Computed values

Cu(100) with 3.9 Br per nm² on its terrace, etch step *CuBr + *Br → CuBr2(g) (the Cu is an adatom, and takes Br from the terrace), 1.01 nm² cell by r2SCAN+rVV10 (remark: not checked against measurements; the open-shell product is less sure) => overall barrier including desorption (largest rise from any state to a later one) 3.91 eV
surface reaction CCCCC_ads → CCC_ads + C2_ads on NbSi2(10-12), Si termination by harmonic transition-state theory on rev-vdW-DF2 (remark: this method missed its lab check on barriers; the surface itself rearranges) => log10 of the forward rate constant in s⁻¹ at 200 °C 3.2, log10 of the forward rate constant in s⁻¹ at 300 °C 4.9, log10 of the forward rate constant in s⁻¹ at 400 °C 6.2, log10 kb (s⁻¹ per site, unit coverages) at 300 °C 1.4
tetragonal polymorph of ZrO2 (P42/nmc) with 12.5% of its cations replaced by Y, one cation plane normal to the polar phase's b axis being filled before the adjacent one is started, and 3.12% of its O sites left vacant to balance the charge, no applied stress or strain, modeled with a Zr28Y4O62 cell by GGA-PBEsol (remark: the same calculation in r2SCAN+rVV10 missed its lab check; the tetragonal cell is distorted, and is tetragonal only on average) => mean static relative permittivity at constant strain 36.5, smallest principal value of εr^S (static) 28.8, middle eigenvalue of the static dielectric tensor at fixed strain 34.3, highest principal static relative permittivity at constant strain 46.2
CHCC(O)CHC/Ir(211) by rev-vdW-DF2 (remark: this method missed its lab check) => E_form (ref. CH4(g), H2O(g), H2(g)) 5.34 eV
Pt (platinum) [Fm-3m, no. 225], cleavage along a (111) plane doped with Si at Pt sites, 3.72 Si atoms/nm² (1 per 4 primitive surface cells), charge-neutral supercell, cleaved between atomic layers 2.27 Å apart by r²SCAN (remark: a lower, probably false magnetic state was set aside) => cohesive stress at a rigid separation of 0.25 Å 24.4 GPa, cohesive stress at a rigid separation of 0.45 Å 28.4 GPa, cohesive stress at a rigid separation of 0.65 Å 26.2 GPa, cohesive stress at a rigid separation of 0.9 Å 20.8 GPa, cohesive stress at a rigid separation of 1.4 Å 10.8 GPa, cohesive stress at a rigid separation of 2.2 Å 3.33 GPa
LuPdIn [P-62m, no. 189] by TASK (remark: not checked against measurements) => (ρ₀λ)_a, constant mean free path 24.2 ×10⁻¹⁶ Ω m², ρ₀λ product along c (constant mean free path approximation) 9.12 ×10⁻¹⁶ Ω m², (ρ₀λ)_avg, average over transport directions, constant mean free path 15.6 ×10⁻¹⁶ Ω m²
O-site vacancy in amorphous quaternary In–Ga–Zn–O, In:Ga:Zn = 3:2:1, mean of the samples by HISS + transition-state theory with r2SCAN prefactors (remark: a learned potential made the glass; not checked against measurements) => effective activation energy of defect diffusion, charge state +2, 100 to 400 °C 1.55 eV
Lu-doped wurtzite AlN with Lu on 16.7% of cation sites, (0001) film, in-plane biaxial strain 0%, a single quasi-random Al40Lu8N48 configuration by GGA-PBEsol (remark: not checked against measurements) => piezoelectrically stiffened longitudinal sound velocity along the c axis 7.92 km s⁻¹
HfO2 (hafnium oxide) [Pca21, no. 29], diffusion of interstitial Cr, path: the lowest for long-range travel along one line, charge +3 by HSE (remark: the supercell may bias an open shell's anisotropy; not checked against measurements) => ΔP_min, lowest principal value of the transition-state elastic dipole tensor less the orientational average of the ground-state one (P > 0 for expansion) -18.8 eV, ΔP2 (ΔP1 ≤ ΔP2 ≤ ΔP3), principal values of the saddle-point elastic dipole minus the orientation-averaged ground-state dipole, positive = expansive -9.0 eV, largest principal value of the saddle-point elastic dipole tensor relative to the orientationally averaged ground-state dipole tensor (positive for lattice expansion) 12.5 eV
TiN(111), with a full layer of O in the places of the next N, and H on one O in three, N atom (in C6H18HfN3; bonded to 2 C and Hf; one of 3 alike) of the adsorbed product of the step O-H* + Hf(NMe2)4 → O-Hf(NMe2)3* + HNMe2, coverage 1.08 per nm² by r2SCAN+rVV10 (remark: an idealized termination; the product may have lower forms) => interatomic distance between bonded N and C atoms 1.45 Å, interatomic distance between bonded N and Hf atoms 2.02 Å, height above the topmost non-hydrogen atom of the adsorbate-free surface 2.9 Å
(0001) surface of β-Si3N4 covered by 6.0 NH2 and 6.0 NH per nm², reaction N-H* + AlMe2Cl → N-AlMeCl* + CH4 (first ligand exchange), surface cell area 1.50 nm² by transition-state theory on r2SCAN+rVV10 (remark: this method missed its lab check on barriers) => common logarithm of the barrier-crossing frequency per free site, in s⁻¹, from the gas at 1 Torr and 400 °C 2.6, log10 of the rate coefficient in s⁻¹ for crossing the barrier out of the adsorbed state at 100 °C -4.1, log10 of the rate coefficient in s⁻¹ for crossing the barrier out of the adsorbed state at 200 °C -0.4, log10 of the rate coefficient in s⁻¹ for crossing the barrier out of the adsorbed state at 300 °C 1.9, log10 of the rate coefficient in s⁻¹ for crossing the barrier out of the adsorbed state at 400 °C 3.6
MoOBr4 [P-1, no. 2] by rev-vdW-DF2 (remark: has imaginary modes) => volume 27.2 Å³/atom
amorphous 5:1:6 indium-gallium-zinc oxide, Ga atom (bonded to 4 O at 1.85 to 1.90 Å), pristine, quenched model 4 by r2SCAN with semicore states (remark: such values missed their lab check; a learned potential made the glass) => ⁷¹Ga quadrupole coupling constant (C_Q) 17.0 MHz
nitrogen vacancy in a stack of (010)-oriented monoclinic HfO2 between two TiN(001) electrodes, in the electrode, 4.2 Å from interface 1, coordinated by 6 Ti, 9.4×10¹³ cm⁻² by r²SCAN (remark: one site in one model; only its sign was checked against measurements) => change in the barrier to electrons at the gate electrode (positive when the effective work function goes up) 0.01 eV
gas-phase dipolar dissociation e⁻ + CoCl(CO)2 → CoCl(CO)⁻ + CO⁺ + e⁻ by CCSD(T)//ωB97X-D3(BJ) (remark: not checked against measurements) => 0 K thermochemical threshold energy 12.97 eV
NH on S's site in free-standing monolayer 1T-SnS2 by HSE (remark: such sites, shapes and spins missed their lab check) => overall spin moment when the charge is +2 0.0 μ_B, overall spin moment when the charge is 0 0.0 μ_B
Mo(110) with 3.6 Br/nm² on the terrace, etch step *MoBr + *Br → MoBr2(g) (the Mo is an adatom, and takes Br from the terrace), surface unit cell of 1.12 nm² by r2SCAN+rVV10 (remark: not checked against measurements) => E_act 0.30 eV, activation energy of the reverse reaction, measured from the adsorbed products 0.27 eV
gaseous GaHFCl⁻, doublet, anion of: chlorofluorohydridogallium by ωB97X-D3(BJ) => harmonic vibrational frequency of mode 1 of 6 (ascending order) 152 cm-1, harmonic vibrational frequency of mode 2 of 6 (ascending order) 303 cm-1, harmonic vibrational frequency of mode 3 of 6 (ascending order) 537 cm-1, harmonic vibrational frequency of mode 4 of 6 (ascending order) 541 cm-1, harmonic vibrational frequency of mode 5 of 6 (ascending order) 566 cm-1, harmonic vibrational frequency of mode 6 of 6 (ascending order) 1709 cm-1
(10-10)-plane 180° domain wall of wz-AgI, IDB*, zigzag orientation, biaxial strain ε = -3% in the plane normal to [0001] by r2SCAN+rVV10 (remark: not checked against measurements; small changes of the gap are unreliable) => theoretical bandgap energy (of a single domain, on the supercell's k-mesh) 1.71 eV, theoretical bandgap energy (with the walls, on the supercell's k-mesh) 1.60 eV, VBM energy measured from the VBM of a single domain -0.03 eV, conduction band edge relative to a single domain's -0.15 eV
HBr adsorbed on bare Ru(0001), coverage 0.99 per nm², intact by vdW-DF2 (remark: the same calculation in r2SCAN+rVV10 missed its lab check; at best metastable, as a reacted form is lower in r2SCAN+rVV10) => electronic adsorption energy ΔE_ads, exothermic negative -0.26 eV
dissociative electron attachment to gas-phase RhBr(CO)2 yielding Rh(CO)2⁻ + Br by PBE0-D3(BJ)//ωB97X-D3(BJ) (remark: not checked against measurements) => 0 K thermochemical threshold energy 1.18 eV
neutral V atom interacting with a neutral Br atom in vacuum, lowest of the calculated electronic states by scalar-relativistic r2SCAN => HOMO eigenvalue at an interatomic distance of 2 Å -4.02 eV
Si dangling bond (three Si back bonds) near the interface of La-doped HfO2/SiO2/Si(001), in the silicon layer, 0.7 Å away from interface 4 with SiO2, bottom (001) face by TASK (remark: one site in one model; shallow levels aren't counted) => q(EF = E_VBM), Si 0.00 e, defect charge state with the Fermi level at the Si conduction band edge -1 e
reduced-density amorphous InGaZnO4 (ρ = 5.53 g cm⁻³), Zn atom (bonded to 4 O; to 3 O without the defect; 2.18 Å from the defect) at an O vacancy (charge +2; the missing O was bonded to 1 Ga and 2 Zn; nearest metals Zn at 2.2 Å, Ga at 2.3 Å, Zn at 2.5 Å, Zn at 3.1 Å and Ga at 3.7 Å) by r²SCAN (remark: such values missed their lab check; a learned potential made the glass) => C_Q(⁶⁷Zn) -28.3 MHz, ηQ 0.54